monoclinic Ag2CaSiSSe3 [Cm, monoclinic]
functional: DFT-PBEsol
mass per unit volume: 4.711 g/cm^3
avg. NN distance rNN: 2.344 Å
lattice parameter a: 9.000 Å
lattice constant b: 8.656 Å
length of lattice vector c: 6.704 Å
conventional unit-cell parameter β: 131.7 °

YSc4Ir5 [P4/mmm], +1.6% biaxial strain in the (001) plane
functional: DFT-r2SCAN
mass per unit volume: 11.60 g/cm^3
avg. NN distance rNN: 2.811 Å

rhombohedral Sc3Ga2Al2N7 [R3m, rhombohedral]
functional: DFT-HSE06
mass per unit volume: 5.131 g/cm^3
avg. NN distance rNN: 2.127 Å
lattice parameter a: 3.039 Å
length of lattice vector c: 51.74 Å
average nearest-neighbor distance at the 6-coordinate Ga site: 2.130 Å

Ni3AuSn3 [Cm]
functional: DFT-PBEsol
mass per unit volume: 10.29 g/cm^3
avg. NN distance rNN: 2.548 Å
lattice parameter a: 12.10 Å
lattice constant b: 4.055 Å
length of lattice vector c: 5.044 Å
conventional unit-cell parameter β: 108.2 °

orthorhombic AgGaSe2 (silver selenogallate) [Ibam, orthorhombic]
functional: DFT-r2SCAN
mass per unit volume: 5.791 g/cm^3
avg. NN distance rNN: 2.530 Å
lattice parameter a: 6.438 Å
lattice constant b: 9.875 Å
length of lattice vector c: 6.054 Å
average nearest-neighbor distance at the 4-coordinate Ga site: 2.438 Å
expt.: AgGaSe2 (chalcopyrite, I-42d): density = 5.84 g/cm³ (X-ray)

cubic ZrS (zirconium monosulfide) [F-43m, cubic]
functional: DFT-PBEsol
mass per unit volume: 4.455 g/cm^3
avg. NN distance rNN: 2.462 Å
lattice parameter a: 5.686 Å
minimum distance from Zr to any other atom: 2.462 Å

monoclinic SbGa3Se4Te2 [Cm, monoclinic]
functional: DFT-r2SCAN
mass per unit volume: 5.006 g/cm^3
avg. NN distance rNN: 2.462 Å
lattice parameter a: 13.48 Å
lattice constant b: 3.986 Å
length of lattice vector c: 12.96 Å
conventional unit-cell parameter β: 120.8 °

rhombohedral SrCr4Se8 [R-3m, rhombohedral], spins alternating (10-10) planes
functional: DFT-r2SCAN
mass per unit volume: 4.724 g/cm^3
avg. NN distance rNN: 2.553 Å

CrMoP2 [P-3m1]
functional: DFT-r2SCAN
mass per unit volume: 6.534 g/cm^3
avg. NN distance rNN: 2.359 Å

Ta2Mn4GeSi [P4/mmm]
functional: DFT-PBEsol
mass per unit volume: 11.20 g/cm^3
avg. NN distance rNN: 2.521 Å
lattice parameter a: 4.240 Å
length of lattice vector c: 5.628 Å
average nearest-neighbor distance at the 14-coordinate Ta site: 2.741 Å

monoclinic Sr2CaB2Se6 [C2/m, monoclinic]
functional: DFT-HSE06
mass per unit volume: 4.085 g/cm^3
avg. NN distance rNN: 2.254 Å
lattice parameter a: 11.68 Å
lattice constant b: 6.832 Å
length of lattice vector c: 8.191 Å
conventional unit-cell parameter β: 117.9 °

orthorhombic Mn2CoPb3 [Cmmm, orthorhombic]
functional: DFT-PBEsol
mass per unit volume: 11.29 g/cm^3
avg. NN distance rNN: 2.726 Å
lattice parameter a: 5.413 Å
length of lattice vector c: 4.575 Å
average nearest-neighbor distance at the 6-coordinate Pb site: 2.750 Å